Computed values

| compound | symmetry | system | functional | remark | result |
|---|---|---|---|---|---|
| ordered AlP₀.₂As₀.₈ | No. 119 | Pb_Al (site 3 of 3), 1 in 25 | PBEsol | doubtful: the moment doesn't fit the electron count, so bands are partly filled on this k-mesh | net μ_spin per cell 0.749 Bohr magnetons; max. atomic spin moment ms 0.081 Bohr magnetons |
| AgSeSnTe | No. 160 | - | MACE-MPA-0 (machine-learned potential) | - | modulus of rigidity (Hill average) 16.42 GPa; VRH-averaged elastic modulus E 44.23 GPa; c11 73.30 GPa; c12 36.50 GPa; c13 37.12 GPa; c33 64.74 GPa |
| GeN₈Si₄Zr | No. 6 | - | PBE | - | ρ_calc 3.839 g/cm3; average nearest-neighbour interatomic distance 1.775 angstrom; lattice parameter a 7.847 angstrom; unit-cell parameter b 3.037 angstrom; c-axis lattice parameter 7.906 angstrom; ∠(a, c) of the conventional cell 117.0 deg |
| CaMnO3 | Pnma | (100) surface, 7.9 Å film | SevenNet-0 (machine-learned potential) | not the ground state | surface energy γ 0.94 J m-2 |
| Co3Se4 | C2/m | (001) surface, 16.1 Å film | PET-OMat-S (machine-learned potential) | - | surface energy γ 1.03 J m-2 |
| ordered InSe₀.₅S₀.₅ | No. 8 | ultrathin sheet, 2 layers | PBE+D3(BJ) | - | average nearest-neighbour interatomic distance 2.578 angstrom; thickness d from the bottommost to the topmost atom 13.67 angstrom; average layer-to-layer distance 8.210 angstrom |
| Fe3Co | - | (010) film, about 8 Å thick ({110} on the underlying cubic axes), with Pd for the outermost Co | r2SCAN | - | electron work function 4.86 eV |
| α-quartz O₂Si | No. 154 | neutral Vac_Si, 27-atom cell | r2SCAN | - | net μ_spin per cell 4 Bohr magnetons; max. atomic spin moment ms 0.835 Bohr magnetons |
| Si7Ge | Cm | - | r2SCAN | - | lattice parameter a 14.36 angstrom; unit-cell parameter b 3.849 angstrom; c-axis lattice parameter 6.660 angstrom |
| (001) rock-salt NY surface | - | 12.3 Å film | SevenNet-l3i5 (machine-learned potential) | - | surface energy γ 0.93 J m-2 |
| 1T-PtSe2 | P-3m1 | sheet, 2 layers | PBE | doubtful: it includes the strain energy of another functional's geometry | cleavage energy Ecl -0.17 J m-2 |
| BaBi₂Mg₂ | No. 164 | Te_Bi, 1 in 12 | r2SCAN+rVV10 | doubtful: it includes the strain energy of another functional's geometry | substitution energy E_sub -0.42 eV |
| PbS₂Se₂Sn₃ | No. 123 | - | PBEsol | - | cell volume per atom 25.5 Å³ per atom |
| hR6-CaSi₂ | - | Ga_Si (site 1 of 2), 1 in 16 | PET-OMAD-S (machine-learned potential) | - | substitution energy E_sub -0.23 eV |
| Mo₃N₄V | No. 164 | neutral Va_Mo (site 1 of 2), 32-atom cell, from the pure elements | PBEsol | - | formation energy E_f 2.07 eV |
| Mg₂O₈Pd₃ | No. 186 | Cu_Pd, 1 in 6 | PBEsol0 | - | calculated largest energy gap near the Fermi level 1.738 eV; calculated HOMO-LUMO gap 1.738 eV |
| Al₅GaN₆ | No. 146 | Si_Al (site 3 of 3), 1 in 20 | PBE | - | lattice parameter a 5.445 angstrom; c-axis lattice parameter 15.22 angstrom; avg. dopant–NN distance (4 neighbors) 1.791 angstrom; relative change in mean atomic volume 0.405 % |
| BCo₂ | No. 140 | Se_B, 1 in 8 | PBE | - | N(E) within ~0.4 eV of EF 1.036 states/eV per atom; DOS spin polarization near EF -53.54 %; net μ_spin per cell 15.54 Bohr magnetons; max. atomic spin moment ms 1.128 Bohr magnetons |
| WSSe | R3m | sheet, 3 layers | LDA | doubtful | ionization potential (IP) 5.84 eV |
| Al₂GaSb₃ | No. 156 | neutral Vac_Sb (next to 3 Al and 1 Ga), 24-atom cell | PBE | doubtful | net μ_spin per cell 0.189 Bohr magnetons; max. atomic spin moment ms 0.010 Bohr magnetons |
| ClOV | - | Se_Cl in a sheet, 25% Se | HSE06 | - | net μ_spin per cell 7 Bohr magnetons; max. atomic spin moment ms 1.852 Bohr magnetons |
| CsKBr2 | R-3m | (11-20) surface, 5.0 Å film | PW91 | doubtful: it includes the strain energy of another functional's geometry | surface energy γ 0.15 J m-2 |
| LaSr | No. 187 | - | PET-MAD-S 1.6 (machine-learned potential) | - | cell volume per atom 42.6 Å³ per atom |
| HfTa2C3 | I4/mmm | - | PBEsol | - | wavenumber of the lowest-lying optical phonon at the Brillouin zone centre (negative if imaginary) 138.7 1/cm |
| (100) GeMoSi surface | No. 31 | 6.7 Å film | LDA | - | surface energy γ 2.34 J m-2 |
| (100) ordered Cd₀.₂Zn₀.₈Te surface | No. 119 | 4.4 Å film | PBEsol | - | electron affinity χ 3.30 eV |
| (010) Ge₂HfPt surface | No. 31 | 11.5 Å film | optB86b-vdW | - | N(E) within ~0.2 eV of EF 0.539 states/eV per atom |
| AsMg₃P | No. 6 | Al_Mg (site 2 of 3), 1 in 18 | PBEsol | - | calculated largest energy gap near the Fermi level 1.086 eV; calculated HOMO-LUMO gap 0.000 eV |
| ordered Mg₀.₂₅Zn₀.₇₅Se | No. 215 | - | PBEsol | - | B0 61 GPa |
| ordered Al₀.₇₅Ga₀.₂₅As | No. 215 | In_Ga, 1 in 4 | PBE+D3(BJ) | doubtful: it includes the strain energy of another functional's geometry | substitution energy E_sub 0.28 eV |
| AlBN₂ | No. 8 | neutral Vac_B (site 1 of 2), 32-atom cell, from the pure elements | PBE | - | formation energy E_f 7.59 eV |
| GeCS4 | I-4 | Al substituting for Ge, 1 in 5 | r2SCAN | - | lattice parameter a 5.352 angstrom; c-axis lattice parameter 8.232 angstrom; avg. dopant–NN distance (4 neighbors) 2.273 angstrom; relative change in mean atomic volume -0.566 % |